DFT results

| Crystal | Case | Theory | Remark | Initial-state O 1s core-level shift (CLS) from the mean O binding energy in the defect-free film [eV] | Initial-state O 1s core-level binding energy shift relative to the same atom in the defect-free structure [eV] |
|---|---|---|---|---|---|
| non-crystalline InGaZnO4 | O atom (bonded to 1 In, 2 Ga and 1 Zn; 3.88 Å from the defect) at interstitial H (charge +1; as a hydroxyl; nearest metals Ga at 2.5 Å, In at 2.7 Å, In at 2.8 Å, Ga at 3.1 Å and In at 3.1 Å) | r²SCAN | not checked against measurements; a learned potential made the glass; without the cell's charged background, about 0.2 eV higher per unit of positive charge; with the core hole its sign may differ | 0.02 | 0.09 |